compound & space group & case & theory & remark & magnetic moment [Bohr magnetons per atom] & experiment \\
\hline
InGaAlVAs4 & Pm & +2.4% uniaxial strain along [100] & DFT-LDA & - & 0.25 & - \\
FeTe & #194 & - & PBEsol+SOC & - & 1.16 & - \\
V$_{2}$TiMoS$_{8}$ & #25 & - & rVV10 & - & 0.11 & - \\
Ta3Cr & P4/mmm & on the lattice of Ta3W & OFR2 & doubtful: the cells may be in different spin or electronic states, so their differences needn't come from the stated change & 0.29 & - \\
gamma′-Ni3Al & Pm-3m & +3.6% biaxial strain in the (110) plane & WC & doubtful: the smearing may have much effect on the result & 0.16 & unstrained Ni3Al (L12, Pm-3m): saturation moment per atom 0.0575 μB \\
A15 V$_{3}$Au & #223 & at the lattice parameters of V$_{3}$Ga & revTPSS & - & 0.26 & - \\
CaMnS$_{2}$O$_{8}$ & #12 & at the lattice parameters of CaCoS$_{2}$O$_{8}$ & B3LYP & - & 0.42 & - \\
Mn$_{3}$FeRh$_{2}$ & #123 & - & GGA-PBEsol & - & 1.84 & - \\
CdMn$_{2}$TiO$_{6}$ & #146 & - & r²SCAN & - & 0.80 & - \\
La2MnZnN & P4/mmm & - & HSE & - & 0.00 & - \\
CuSiSO$_{2}$ & #26 & at 4 gigapascals & r²SCAN & doubtful & 0.08 & - \\
CuNiGe$_{3}$O$_{8}$ & #8 & -0.75% (100) biaxial strain & HSE & doubtful: two programs disagree under PBEsol & 0.23 & - \\
MoFeCoPb & #216 & at the lattice parameters of CrFeCoPb & DFT-LDA & - & 0.64 & - \\
RbCrTe$_{2}$ & #160 & - & GGA-PBEsol & - & 0.75 & - \\
EuFeGe3 & I4mm & - & N12 & - & 1.32 & - \\
Rh$_{3}$Co$_{2}$ & #139 & - & optB88-vdW & - & 0.62 & - \\